Within RPBE on r²SCAN+rVV10 geometries, a short-circuited TaN(111)/ZrO2(100)/TaN(111) heterostructure with Ta-terminated TaN and with ZrO2 in the tetragonal P42/nmc phase (8 cation planes, film clamped to the polar phase's lattice, pseudocubic indices, fourfold axis in-plane along the polar phase's long axis, rock-salt TaN strained to the film, abrupt single-domain model) (remark: not checked against measurements; an electrode reconstructed; a band edge may be pinned at the Fermi level; an electrode reconstructed in the reference capacitor) is found to have a part of the energy relative to the polar capacitor that comes from the two interfaces and the field of -0.19 J/m².